DFT results

gas-phase abstraction Ir(EtCp)(chd) + H → Ir(cyclo[C(CH2CH2)CHCHCHCH])(chd) + H2, chd: 1,3-cyclohexadiene by transition-state theory with Eckart tunneling on ωB97M-V//ωB97X-D3(BJ) (remark: not checked against measurements) → log10 k_HPL at 100 °C (k in cm³/molecule/s) -16.4, log10 k_HPL at 200 °C (k in cm³/molecule/s) -15.3, log10 k_HPL at 300 °C (k in cm³/molecule/s) -14.5, log10 k_HPL at 400 °C (k in cm³/molecule/s) -13.9
vapor-phase ligand metathesis of TiF4 with SiCl4 giving TiClF3 and SiCl3F by transition-state theory with Eckart tunneling on CCSD(T)//ωB97X-D3(BJ) (remark: not checked against measurements; its basis overbinds saddles with such heavy atoms, so the barrier is probably too low) → log10 k_HPL at 100 °C (k in cm³/molecule/s) -25.0, log10 k_HPL at 200 °C (k in cm³/molecule/s) -22.7, log10 k_HPL at 300 °C (k in cm³/molecule/s) -21.2, log10 k_HPL at 400 °C (k in cm³/molecule/s) -20.1
the gas-phase protolysis CoCp2 + CH3OH → Co(CH3O)Cp + CpH by transition-state theory with Eckart tunneling on r²SCAN-D4//ωB97X-D3(BJ) (remark: the same calculation in ωB97M-V missed its lab check on rates; needs a change of spin, so may be far slower) → log₁₀ k∞(100 °C) on the quartet PES (k∞ in cm³ molecule⁻¹ s⁻¹) -26.0, log₁₀ k∞(200 °C) on the quartet PES (k∞ in cm³ molecule⁻¹ s⁻¹) -23.2, log₁₀ k∞(300 °C) on the quartet PES (k∞ in cm³ molecule⁻¹ s⁻¹) -21.4, log₁₀ k∞(400 °C) on the quartet PES (k∞ in cm³ molecule⁻¹ s⁻¹) -20.1
vapor-phase ligand metathesis of SiH(CH3)3 with SiH2Cl2 giving SiCl(CH3)3 and SiH3Cl by transition-state theory with Eckart tunneling on PBE0-D3(BJ)//ωB97X-D3(BJ) (remark: not checked against measurements) → log10 k_HPL at 100 °C (k in cm³/molecule/s) -33.1, log10 k_HPL at 200 °C (k in cm³/molecule/s) -29.1, log10 k_HPL at 300 °C (k in cm³/molecule/s) -26.5, log10 k_HPL at 400 °C (k in cm³/molecule/s) -24.6